Q: What does DFT (r2SCAN) give for interstitial S in ScAl in Pm-3m (most stable site, S next to 2 Al and 4 Sc)?
A: The Bader charge of S is -2.03 e and the Bader volume of S is 21.7 Å³.

Q: What does DFT (r2SCAN) give for S substituting for N complexed with Be substituting for B (S_N–Be_B) in c-boron nitride (charge 0, atom: S with 3 B at 1.77 Å and 1 Be at 1.85 Å, part of the defect)?
A: The Bader charge of S (ground state) is -1.41 e.